Crystal; System; Method; Remark; Isotropic ⁹¹Zr HFCC [MHz]
monoclinic ZrO2; oxygen vacancy adjacent to interstitial hydrogen, charge -2, spin 1/2, on the O site with 4 Zr at a mean 2.21 Å, about C1 symmetry, nucleus: Zr with 6 O at 2.11 to 2.29 Å, with the most spin; DD-PBE0 on HSE06 geometries; "hardly checked against measurements for such a metal; much of the isotropic part may be the PAW potential's error; the isotropic part is numerically unsure by about 3 MHz; the orbital term is left out, and may be large; the isotropic part lacks core polarization"; 36.9